{"formula": "pristine cobalt (0001) substrate", "case": "surface Co atom (bonded to 9 Co, and to S of the adsorbate; 0.1 Å above the adsorbate-free surface's top heavy atom; one of 3 alike) beside reacted SF4 (split into F2S (on Co) and 2 × F (on Co)), θ = 1.19 nm⁻²", "xc": "r²SCAN ΔSCF on r²SCAN+rVV10 geometries", "remark": "its lab check passed, but had no case like this; other products may be lower; about the mean of a spin-split line", "Co 2p3/2 core-level shift with respect to the substrate line [eV]": 0.05, "Co 2p3/2 core-level shift excluding final-state screening, relative to the same line of the substrate [eV]": -0.13, "final-state (screening) contribution to the Co 2p3/2 binding energy shift from the substrate line [eV]": 0.18}